DFT results

InGaPAs (Cm), uniaxial strain ε = +3% along [001] by r²SCAN → energy relative to the unstrained cell 6.693 meV/atom, uniaxial stress, positive in tension 2.978 GPa
VNi2Al (P4/mmm) by HSE06 → computed band gap 0.00 eV [experimental value: VNi2Al (Heusler, Fm-3m): band gap = 0 eV (a metal, no gap)]
Pd4Cd3 (R-3), using the Pd4In3 cell parameters by PBEsol → density of states within about 0.4 eV of the Fermi level 0.380 states/eV per atom, elastic constant C11 183.5 GPa, elastic constant C12 97.34 GPa, elastic constant C13 71.84 GPa, elastic constant C33 220.6 GPa, elastic constant C44 13.42 GPa
MgIn2 (I4/mmm), +1.5% uniaxial strain along [110] by PBEsol (remark: without LO-TO splitting) → highest zone-center phonon 184 cm-1
Pb2ZrO6 (P-3m1) by HSE06 → computed smallest direct gap 1.431 eV
Ba2HfTaO6 (P4/mmm), +1% isotropic strain within the (110) plane by BLYP → computed band gap 0.00 eV
Y2Au6Al (C2/m) by SCAN → density of states within about 0.2 eV of the Fermi level 0.351 states/eV per atom
Cd2Zn4S3Se3 (P3m1) by PBEsol → bulk modulus 64 GPa